| formula | space group | theory | result |
|---|---|---|---|
| RbCeZnS3 | Cmcm | r²SCAN+rVV10 | electron mass parallel to the a-axis 6.4 m_0; electron effective mass along c 20 m_0 |
| Mn2O(PO4) | No. 2 | r²SCAN+U | electron mass 17° off the [11−1] direction 4.7 m_0; electron mass 8° off the [1−11] direction 10 m_0 |